First-principles data

Compound; Symmetry; System; Functional; Remark; Result; measured
Ca2N2S; C2/c, #15; at 2 gigapascals; DFT (r2SCAN); -; "distance from nitrogen to the furthest atom in its first coordination sphere 1.240 Å; dilatation ΔV/V -3.126 %"; -
Co2Nb3PtSi3; P3m1, #156; -; MS1; -; "density of electronic states g(E) within roughly 0.2 eV on either side of the Fermi level 0.386 states/eV per atom; electron spin polarization in an energy window around EF 92.78 %; highest spin moment of any atom 0.949 Bohr magnetons"; -
Ba3Ti2O7; Imm2; -3% biaxial strain in the (010) plane; DFT (r2SCAN); doubtful: two programs disagree under PBEsol; effective mass of electrons 0.64 m_e; -
Cu12Mo; Im-3, #204; -; DFT (LDA); -; density of electronic states g(E) within roughly 0.4 eV on either side of the Fermi level 0.550 states/eV per atom; -
NaScS2; P63/mmc; -; DFT (LDA); -; "elastic stiffness coefficient c33 102.5 GPa; elastic stiffness coefficient c44 25.24 GPa; Hill-averaged Poisson ratio 0.259; isotropic aggregate VP 6.154 km s⁻¹; transverse elastic wave velocity in the polycrystal 3.512 km s⁻¹; Debye temperature (elastic) 434.2 K"; -
ordered Hg0.25Cd0.75S0.75Te0.25; P3m1, #156; -; PET-MAD-S 1.6+D3(BJ) (machine-learned potential); -; formation energy per atom -0.60 eV per atom; -
ZnTe; P6422; -3% biaxial strain in the (10-10) plane, other dimensions held; hybrid DFT (HSE06); -; "average nearest-neighbor distance 2.637 Å; shortest Zn–neighbor distance in the first coordination shell 2.631 Å; distance from zinc to the furthest atom in its first coordination sphere 2.652 Å"; -
Mo3Ta; Immm, #71; -; DFT (r2SCAN); -; density of electronic states g(E) within roughly 0.2 eV on either side of the Fermi level 0.429 states/eV per atom; -
FeGe2 (iron digermanide); P4/mmm, #123; ↑↓↑↓ spin stacking of (001) planes; DFT-PBEsol; -; "highest spin moment of any atom 0.144 Bohr magnetons; E − EFM (reference started ferromagnetic) 0.16 meV per Fe atom"; FeGe2 (I4/mcm): ordered moment = 1 μB (for Fe, 4.2 K, approximate)
CdPb2S4Sn; Cmmm, #65; -; PET-MAD-S 1.6 (machine-learned potential); without LO-TO splitting; highest phonon wavenumber at q = 0 (without LO–TO splitting) 260 cm⁻¹; -
MoNi2; P63/mmc, #194; -; EAM (force field); -; compression modulus 157 GPa; -
BBe2HO3; R-3c, #167; +3% biaxial (0001) strain at constant perpendicular cell length; DFT-PBEsol; -; "mh* (harmonic average over directions) 1.518 m_e; strain energy 21.48 meV per atom; average in-plane normal stress (+ tensile, − compressive) 11.65 GPa"; -
AgNi4Pt3; P2/m, #10; -; DFT-PBEsol; -; formation energy per atom 0.02 eV per atom; -
ScZn4Zr; P63mc, #186; -; DFT (r2SCAN); -; mean atomic volume 16.5 Å3/atom; -
Nb2ScTa6; P-3m1, #164; under uniaxial strain of +1% in the [11-20] direction; DFT (r2SCAN); -; "unit-cell parameter a 4.696 Å; length of lattice vector c 8.708 Å; crystal density 13.04 g/cm^3; average nearest-neighbor distance 2.803 Å; shortest Nb–neighbor distance in the first coordination shell 2.740 Å; distance from niobium to the furthest atom in its first coordination sphere 2.925 Å"; -
ordered SnCd0.5Hg0.5Te2; P2/m, #10; -; DFT (r2SCAN); -; formation energy per atom -0.22 eV per atom; -